Calculated properties

Calculations on MgSc4In2HfO12 in C2 with GGA-PBE yield an E_mix (ref. MgSc6HfO12 and MgIn6HfO12, both C2) of -5.159 meV per atom.